First-principles data

At the HSE06+D3 level, DyFeO3 orthoferrite (remark: in its own antiferromagnetic order; 4f moments left out) shows a magnetic moment per atom of 0.0 Bohr magnetons per atom.
According to AM05, hexagonal CrH [P63/mmc, no. 194] has a magnetic moment per atom of 0.0 Bohr magnetons per atom.
According to r²SCANh, filled skutterudite LaOs4Sb12 has a magnetic moment per atom of 0.0 Bohr magnetons per atom.
In experiments on Rh2MnSn (Fm-3m), the saturation moment per atom is 0.775 μB (L2_1). According to optB86b-vdW, Heusler Rh2MnSn (remark: in its own antiferromagnetic order) has a magnetic moment per atom of 0.0 Bohr magnetons per atom.